Within RPBE on rescaled r2SCAN geometries, the complex of an interstitial O atom and a substitutional S_Mo defect in Mo (Im-3m, no. 229) (108-atom host supercell, defects separated by 2.79 Å, no host atom adjacent to both, 5 molybdenum atoms next to the oxygen) (remark: not checked against measurements; the interaction reaches far, so further shells and periodic images may matter) is found to have an E_bind (> 0 attractive, < 0 repulsive) of 1.179 eV.